DFT results

uncovered W(110) vs. NH2/NH-terminated amorphous Si3N4 (4.3 and 4.3 per nm² respectively), initial uptake of tetrakis(dimethylamido)hafnium after the inhibitor (diethylamino)trimethylsilane (100 Pa; a full layer wherever it stays), precursor supplied at 10 Pa / transition-state theory on r2SCAN+rVV10 (no better than guessing on published processes) (remark: this method missed its lab check on sticking probabilities; first steps on ideal surfaces, not a film's selectivity; one patch of a glass that a learned potential made; the slab has a lower form; this approach missed its lab check on selectivity; uptake on W(110) may be too high) / log10 of the relative uptake rate on W(110) versus Si3N4 at 150 °C -16.5 / log10 of the relative uptake rate on W(110) versus Si3N4 at 250 °C -13.7 / log10 of the relative uptake rate on W(110) versus Si3N4 at 350 °C -11.6